Crystal, Symmetry, Case, Functional, Remark, Result
alpha-quartz SiO2, P3221, "P on Si's site next to a vacancy of O, in its lowest form at each charge", HSE06, depends on the cell's size; not checked against measurements, "ΔE^f (q = -1, E_F = E_v, hydrostatic, ΔV/V_0 = -1.5%) -30 meV; ΔE^f (q = -1, E_F = E_v, hydrostatic, ΔV/V_0 = +1.5%) 40 meV; ΔE_form (-2% biaxial strain, (001) plane, q = -1, E_F at VBM) 104 meV; formation energy at -1% strain under [100] uniaxial stress relative to the unstrained crystal, charge state -1, energetically most favourable orientation, Fermi level at the valence band maximum -17 meV; formation energy at +1% strain under [100] uniaxial stress relative to the unstrained crystal, charge state -1, energetically most favourable orientation, Fermi level at the valence band maximum -75 meV"
ferroelectric orthorhombic hafnium oxide, -, "nearest-neighbor N_O–V_O pair, most stable geometry for each charge state", HSE06, not checked against measurements, "ΔE^f (q = +1, E_F = E_v, hydrostatic, ΔV/V_0 = -1.5%) 24 meV; ΔE^f (q = +1, E_F = E_v, hydrostatic, ΔV/V_0 = +1.5%) -26 meV; ΔE_form (-2% biaxial strain, (001) plane, q = +1, E_F at VBM) -70 meV; ΔE_form (+2% biaxial strain, (001) plane, q = +1, E_F at VBM) 64 meV; change in defect formation energy at -1% strain under uniaxial stress along [100], charge state +1, Fermi level at the VBM -10 meV; change in defect formation energy at +1% strain under uniaxial stress along [100], charge state +1, Fermi level at the VBM 9 meV"
zinc-blende GaP, F-43m, "Cu on Ga's site, in its lowest form at each charge", HSE06, not checked against measurements, "change in defect formation energy at -1.5% volumetric strain under hydrostatic deformation, charge state 0 -39 meV; change in defect formation energy at +1.5% volumetric strain under hydrostatic deformation, charge state 0 35 meV; E_f(ε) − E_f(0) for charge state q = 0, biaxial strain ε = -2% in the (001) plane, most favorable orientation -215 meV; E_f(ε) − E_f(0) for charge state q = 0, biaxial strain ε = +2% in the (001) plane, most favorable orientation -22 meV; E_form(ε = -1%) − E_form(ε = 0), uniaxial σ ∥ [110], q = 0, lowest-energy orientation -35 meV; E_form(ε = +1%) − E_form(ε = 0), uniaxial σ ∥ [110], q = 0, lowest-energy orientation -36 meV"
MnP-type NiSi, Pnma, Cu on Ni's site, PBEsol, not checked against measurements, "ΔE^f (hydrostatic, ΔV/V_0 = -1.5%) 37 meV; ΔE^f (hydrostatic, ΔV/V_0 = +1.5%) -37 meV; ΔE_f at -2% biaxial strain in the (001) plane 93 meV; ΔE_f at +2% biaxial strain in the (001) plane -83 meV; formation energy change ΔE_form (uniaxial stress ∥ [100], -1% strain) 3 meV; formation energy change ΔE_form (uniaxial stress ∥ [100], +1% strain) -5 meV"
diamond cubic silicon, -, "nearest-neighbor Ga_Si–C_i pair, most stable geometry for each charge state", HSE06, -, "change in defect formation energy at -1.5% volumetric strain under hydrostatic deformation, charge state 0 102 meV; change in defect formation energy at +1.5% volumetric strain under hydrostatic deformation, charge state 0 -101 meV; E_f(ε) − E_f(0) for charge state q = 0, biaxial strain ε = -2% in the (001) plane, most favorable orientation -142 meV; E_f(ε) − E_f(0) for charge state q = 0, biaxial strain ε = +2% in the (001) plane, most favorable orientation -333 meV; E_form(ε = -1%) − E_form(ε = 0), uniaxial σ ∥ [110], q = 0, lowest-energy orientation -101 meV; E_form(ε = +1%) − E_form(ε = 0), uniaxial σ ∥ [110], q = 0, lowest-energy orientation -79 meV"
diamond (carbon), -, "Os_C, most stable geometry for each charge state", HSE06, -, "change in defect formation energy at -1.5% volumetric strain under hydrostatic deformation, charge state 0 608 meV; change in defect formation energy at +1.5% volumetric strain under hydrostatic deformation, charge state 0 -592 meV; E_f(ε) − E_f(0) for charge state q = 0, biaxial strain ε = -2% in the (001) plane, most favorable orientation 1448 meV; E_f(ε) − E_f(0) for charge state q = 0, biaxial strain ε = +2% in the (001) plane, most favorable orientation -1367 meV; E_form(ε = -1%) − E_form(ε = 0), uniaxial σ ∥ [110], q = 0, lowest-energy orientation 352 meV; E_form(ε = +1%) − E_form(ε = 0), uniaxial σ ∥ [110], q = 0, lowest-energy orientation -344 meV"
cassiterite (tin dioxide), -, "nearest-neighbor V_O–V_O pair, most stable geometry for each charge state", HSE06, not checked against measurements, "ΔE^f (q = +2, E_F = E_v, hydrostatic, ΔV/V_0 = -1.5%) 34 meV; ΔE^f (q = +2, E_F = E_v, hydrostatic, ΔV/V_0 = +1.5%) -56 meV; ΔE_form (-2% biaxial strain, (001) plane, q = +2, E_F at VBM) 227 meV; ΔE_form (+2% biaxial strain, (001) plane, q = +2, E_F at VBM) -358 meV; change in defect formation energy at -1% strain under uniaxial stress along [100], charge state +2, Fermi level at the VBM 21 meV; change in defect formation energy at +1% strain under uniaxial stress along [100], charge state +2, Fermi level at the VBM -40 meV"
bixbyite In2O3, Ia-3, "Mg on In's site, in its lowest form at each charge", HSE06, not checked against measurements, "ΔE^f (q = -1, E_F = E_v, hydrostatic, ΔV/V_0 = -1.5%) -64 meV; ΔE^f (q = -1, E_F = E_v, hydrostatic, ΔV/V_0 = +1.5%) 55 meV; E_f(ε) − E_f(0) for charge state q = -1 with E_F at the VBM, biaxial strain ε = -2% in the (001) plane, most favorable orientation -129 meV; E_f(ε) − E_f(0) for charge state q = -1 with E_F at the VBM, biaxial strain ε = +2% in the (001) plane, most favorable orientation 36 meV; formation energy at -1% strain under [110] uniaxial stress relative to the unstrained crystal, charge state -1, energetically most favourable orientation, Fermi level at the valence band maximum -23 meV; formation energy at +1% strain under [110] uniaxial stress relative to the unstrained crystal, charge state -1, energetically most favourable orientation, Fermi level at the valence band maximum 7 meV"